Mo(CO)2 adsorbed on the Mo(321) surface precovered with 10.8 × 10^14 N atoms/cm², cell cross-section 1.11 nm^2 by rev-vdW-DF2 (remark: the surface itself rearranges; the layer rearranges into a higher form than its reference, and a lower one may exist; the layer has a lower arrangement that the search missed; the search may have missed a lower arrangement of the layer) => shortest Mo-Mo bond length at the adsorbate/surface interface 2.61 angstrom, r_max(Mo–C), adsorbate-internal bonds 2.06 angstrom, r_max(C–O), adsorbate-internal bonds 1.16 angstrom
Mo(N(CH3)2)3N adsorbed on Mo/N-terminated β-Mo2N(001) by rev-vdW-DF2 => shortest Mo-Mo bond length at the adsorbate/surface interface 2.94 angstrom, d_min(N–Mo), adsorbate N to surface Mo 2.04 angstrom, r_max(Mo–N), adsorbate-internal bonds 2.24 angstrom, r_max(C–N), adsorbate-internal bonds 1.47 angstrom